Calculated properties

Within HSE06-D3(BJ)//r²SCAN+rVV10 with a CCSD(T) cluster correction, the etch step (*O)2SiF2 + CF4(g) → (*O)SiF3 + *OCF3 (CF4 breaking the Si-O back bond; once the site has reacted with 1 HF) on amorphous SiO2 with 4.1 F per nm² (at the Si that starts bonded to F at 1.56, F at 1.57, O at 1.60 and O at 1.60 Å, whose 1.60 Å bond breaks, 1.45 nm² cell) (remark: r2SCAN+rVV10 missed its lab check on barriers; one patch of a glass that a learned potential made; one site of one small amorphous model; the surface is metastable, as it has a lower form) is found to have an E_act (adsorbed reactants → TS) of 3.52 eV, an ETS (relative to separated reactants) of 3.33 eV, an Ea,rev of 3.55 eV and an overall reaction barrier, taken as the greatest climb from any state to one after it of 3.52 eV.